r2SCAN+SOC run on trigonal Cd2Mg2STe3 (P3m1) finished: calculated band gap = 1.38 eV
HSE06 run on orthorhombic Mn2Fe3 (Fmmm) (remark: doubtful: it relaxed to a cell whose proportions differ from the given one's by over 8%) finished: calculated band gap = 0.00 eV
DD-r2SCANH run on tetragonal germanium disulphide (I-42d) finished: calculated band gap = 4.10 eV; vs lab value: GeS2 (phase not stated): band gap 3.4 eV
HSE06+D3 run on MgTe (P4/nmm) finished: calculated band gap = 2.65 eV; vs lab value: MgTe (phase not stated): band gap 3.49 eV